Sc6WO12 (R-3), W on Sc's site
functional: r2SCAN with HSE06 band edges
(+2/+3) charge transition level above the VBM: 3.48 eV
(+2/+3) charge transition level below the CBM: 1.18 eV
(+1/+2) charge transition level above the VBM: 3.62 eV
(+1/+2) charge transition level below the CBM: 1.04 eV
(0/+1) charge transition level above the VBM: 4.19 eV
(0/+1) charge transition level below the CBM: 0.47 eV

Au2GeBi (R-3m), Au-197 Mossbauer data
functional: r2SCAN
ΔE_Q(Au): 0.18 mm/s
V_zz(Au): 1.65 ×10²¹ V/m²
EFG asymmetry parameter η at the Au site: 0.00